amorphous InGaZnO4 (cooled at 3 K/ps), Ga atom (bonded to 4 O; 3.81 Å from the defect) at an O vacancy holding one H (charge +1; as H on metal; the missing O was bonded to 3 In; nearest metals In at 2.1 Å, In at 2.1 Å, In at 2.2 Å, Zn at 2.9 Å and Ga at 3.4 Å) | DFT (r2SCAN) (remark: such values missed their lab check; a learned potential made the glass) | quadrupole coupling C_Q of ⁷¹Ga: -18.1 MHz | field-gradient asymmetry η: 0.71